Relaxed structures from a DFT study of Si2Cl6 adsorbed on Sc/Si-terminated ScSi(010) (axes c < a < b)

They can include metastable forms and reference structures, such as a clean host or a free molecule. Learned potentials proposed many of the starting structures, and made any amorphous part.

A slab (Cl6Sc32Si34), relaxed in rev-vdW-DF2 with the first 32 atoms held:
72
Lattice="10.8048 0 0 -0.896 10.7675 0 0 0 27.5" pbc="T T F"
Sc 0.619 0.673 6
Sc 6.022 0.673 6
Sc 3.096 3.365 6
Sc 8.499 3.365 6
Sc 0.171 6.057 6
Sc 5.574 6.057 6
Sc 2.648 8.749 6
Sc 8.051 8.749 6
Si 3.321 0.673 6.562
Si 8.723 0.673 6.562
Si 0.395 3.365 6.562
Si 5.798 3.365 6.562
Si 2.873 6.057 6.562
Si 8.275 6.057 6.562
Si -0.053 8.749 6.562
Si 5.35 8.749 6.562
Si 4.559 2.019 8.182
Si 9.961 2.019 8.182
Si 1.634 4.711 8.182
Si 7.036 4.711 8.182
Si 4.111 7.403 8.182
Si 9.514 7.403 8.182
Si 1.186 10.095 8.182
Si 6.588 10.095 8.182
Sc 1.858 2.019 8.744
Sc 7.26 2.019 8.744
Sc 4.335 4.711 8.744
Sc 9.738 4.711 8.744
Sc 1.41 7.403 8.744
Sc 6.812 7.403 8.744
Sc 3.887 10.095 8.744
Sc 9.289 10.095 8.744
Sc 4.558 2.019 10.933
Sc 9.961 2.019 10.934
Sc 1.647 4.7 10.922
Sc 7.048 4.724 10.944
Sc 4.112 7.402 10.932
Sc 6.576 10.102 10.922
Sc 9.515 7.404 10.952
Sc 1.172 10.081 10.961
Si 1.854 2.005 11.514
Si 7.262 2.031 11.501
Si 4.347 4.709 11.496
Si 9.743 4.703 11.497
Si 1.415 7.399 11.498
Si 6.809 7.408 11.493
Si 3.873 10.092 11.507
Si 9.285 10.1 11.501
Si 0.605 0.65 13.148
Si 6.015 0.683 13.136
Si 3.107 3.36 13.137
Si 8.498 3.395 13.143
Si 0.221 6.007 13.072
Si 8.003 8.792 13.07
Si 5.599 6.065 13.162
Si 2.628 8.728 13.159
Sc 8.708 0.685 13.64
Sc 0.404 3.341 13.649
Sc 5.803 3.376 13.594
Sc 2.889 6.04 13.586
Sc 5.337 8.759 13.587
Sc 3.315 0.66 13.671
Sc 8.352 6.144 13.736
Sc -0.14 8.652 13.784
Cl 9.347 7.229 15.752
Si 0.489 10.088 16.092
Cl 3.194 0.713 16.213
Cl 8.692 0.79 16.28
Cl 0.283 3.186 16.286
Si -0.058 1.126 16.872
Cl 0.79 9.159 17.971
Cl 10.576 1.332 18.916

A slab (Cl6Sc32Si34), relaxed in rev-vdW-DF2 with the first 32 atoms held:
72
Lattice="10.8048 0 0 -0.896 10.7675 0 0 0 27.5" pbc="T T F"
Sc 0.619 0.673 6
Sc 6.022 0.673 6
Sc 3.096 3.365 6
Sc 8.499 3.365 6
Sc 0.171 6.057 6
Sc 5.574 6.057 6
Sc 2.648 8.749 6
Sc 8.051 8.749 6
Si 3.321 0.673 6.562
Si 8.723 0.673 6.562
Si 0.395 3.365 6.562
Si 5.798 3.365 6.562
Si 2.873 6.057 6.562
Si 8.275 6.057 6.562
Si -0.053 8.749 6.562
Si 5.35 8.749 6.562
Si 4.559 2.019 8.182
Si 9.961 2.019 8.182
Si 1.634 4.711 8.182
Si 7.036 4.711 8.182
Si 4.111 7.403 8.182
Si 9.514 7.403 8.182
Si 1.186 10.095 8.182
Si 6.588 10.095 8.182
Sc 1.858 2.019 8.744
Sc 7.26 2.019 8.744
Sc 4.335 4.711 8.744
Sc 9.738 4.711 8.744
Sc 1.41 7.403 8.744
Sc 6.812 7.403 8.744
Sc 3.887 10.095 8.744
Sc 9.289 10.095 8.744
Sc 4.556 2.01 10.932
Sc 9.962 2.027 10.94
Sc 1.647 4.718 10.934
Sc 7.044 4.712 10.94
Sc 4.114 7.391 10.929
Sc 9.519 7.416 10.934
Sc 1.174 10.096 10.928
Sc 6.58 10.09 10.932
Si 1.857 2.024 11.498
Si 4.348 4.699 11.51
Si 9.746 4.72 11.496
Si 1.41 7.404 11.491
Si 6.817 7.402 11.499
Si 3.881 10.088 11.477
Si 9.277 10.107 11.512
Si 7.258 2.016 11.55
Si 5.984 0.631 13.125
Si 0.627 0.68 13.124
Si 3.097 3.361 13.143
Si 8.53 3.398 13.121
Si 0.182 6.069 13.129
Si 5.579 6.064 13.126
Si 2.646 8.747 13.146
Si 8.046 8.748 13.143
Sc 3.311 0.665 13.589
Sc 2.88 6.058 13.588
Sc 5.342 8.738 13.589
Sc -0.052 8.757 13.589
Sc 8.704 0.687 13.737
Sc 5.812 3.347 13.731
Sc 0.397 3.377 13.664
Sc 8.287 6.059 13.665
Si 7.407 2.16 15.98
Cl 9.365 0.574 16.139
Cl 5.664 3.964 16.141
Cl 0.246 3.664 16.299
Cl 8.59 5.919 16.301
Si 8.95 3.842 16.838
Cl 6.6 1.274 17.724
Cl 9.072 3.972 18.892

A slab (Cl6Sc32Si34), relaxed in rev-vdW-DF2 with the first 32 atoms held:
72
Lattice="10.8048 0 0 -0.896 10.7675 0 0 0 27.5" pbc="T T F"
Sc 0.619 0.673 6
Sc 6.022 0.673 6
Sc 3.096 3.365 6
Sc 8.499 3.365 6
Sc 0.171 6.057 6
Sc 5.574 6.057 6
Sc 2.648 8.749 6
Sc 8.051 8.749 6
Si 3.321 0.673 6.562
Si 8.723 0.673 6.562
Si 0.395 3.365 6.562
Si 5.798 3.365 6.562
Si 2.873 6.057 6.562
Si 8.275 6.057 6.562
Si -0.053 8.749 6.562
Si 5.35 8.749 6.562
Si 4.559 2.019 8.182
Si 9.961 2.019 8.182
Si 1.634 4.711 8.182
Si 7.036 4.711 8.182
Si 4.111 7.403 8.182
Si 9.514 7.403 8.182
Si 1.186 10.095 8.182
Si 6.588 10.095 8.182
Sc 1.858 2.019 8.744
Sc 7.26 2.019 8.744
Sc 4.335 4.711 8.744
Sc 9.738 4.711 8.744
Sc 1.41 7.403 8.744
Sc 6.812 7.403 8.744
Sc 3.887 10.095 8.744
Sc 9.289 10.095 8.744
Sc 9.941 2.033 10.93
Sc 1.635 4.711 10.933
Sc 7.035 4.712 10.94
Sc 4.132 7.392 10.919
Sc 9.534 7.42 10.947
Sc 1.188 10.095 10.945
Sc 6.59 10.097 10.941
Sc 4.54 2.003 10.954
Si 1.85 2.026 11.498
Si 7.232 2.022 11.514
Si 4.336 4.694 11.515
Si 9.739 4.73 11.508
Si 1.419 7.397 11.481
Si 6.837 7.401 11.514
Si 3.894 10.09 11.48
Si 9.29 10.097 11.492
Si 0.566 0.721 13.058
Si 8.49 3.39 13.131
Si 5.588 6.049 13.148
Si 0.188 6.101 13.14
Si 2.705 8.703 13.054
Si 5.975 0.646 13.15
Si 3.08 3.33 13.157
Si 8.091 8.753 13.163
Sc 8.685 0.696 13.617
Sc 2.885 6.048 13.583
Sc 5.369 8.739 13.593
Sc 5.791 3.338 13.687
Sc 0.371 3.386 13.654
Sc 8.301 6.059 13.671
Sc 0.055 8.855 13.748
Sc 3.223 0.563 13.756
Cl 1.192 10.093 15.732
Si 7.917 1.891 15.916
Cl 5.942 3.123 16.192
Cl 0.383 3.718 16.282
Cl 8.527 5.853 16.29
Si 9.091 3.813 16.834
Cl 7.697 0.817 17.747
Cl 9.201 3.999 18.885
